DFT results

Ho(OH)$_{2}$Cl (space group P2$_{1}$/m, No. 11) was studied in optB86b-vdW, where its ΔH$_{f}$ equals -2.2 eV/atom.
Ge$_{2}$O$_{3}$Cl$_{2}$ (space group R$\bar{3}$, No. 148) was studied in r2SCAN+D4, where its ΔH$_{f}$ equals -1.5 eV/atom.
BaLa$_{2}$F$_{8}$ (space group C2/m, No. 12) was studied in HSE06, where its ΔH$_{f}$ equals -4.3 eV/atom.
half-Heusler LiMgP (space group F-43m) was studied in r2SCAN, where its ΔH$_{f}$ equals -0.9 eV/atom.
Cs$_{5}$CoO$_{4}$ (space group I$\bar{4}$, No. 82) was studied in PBE, where its ΔH$_{f}$ equals -1.1 eV/atom.
Within PBE, CaLu$_{2}$O$_{4}$ (space group Cmcm, No. 63) is found to have a ΔH$_{f}$ of -3.3 eV/atom.
LaYNi$_{4}$ (space group F$\bar{4}$3m, No. 216) was studied in PBEsol, where its ΔH$_{f}$ equals -0.4 eV/atom.
Within PBE, Mg$_{2}$IrH$_{7}$ (space group Fm$\bar{3}$m, No. 225) is found to have a ΔH$_{f}$ of -0.2 eV/atom.
Within r2SCAN, YRhIr (space group Imma, No. 74) is found to have a ΔH$_{f}$ of -0.8 eV/atom.
Within r2SCAN+rVV10, Cs$_{2}$CdFe(CN)$_{6}$ (space group Fm$\bar{3}$m, No. 225) is found to have a ΔH$_{f}$ of -0.2 eV/atom.
Within r2SCAN, YbO (space group P63/mmc) (no spin) is found to have a ΔH$_{f}$ of -2.9 eV/atom.
Within r2SCAN, Zr$_{3}$Ti$_{2}$Sn$_{3}$ (space group P6$_{3}$/mcm, No. 193) is found to have a ΔH$_{f}$ of -0.6 eV/atom.